DFT results

[DFT-r2SCAN] Zr4MgC2N3 (P3m1): formation energy = -1.42 eV per atom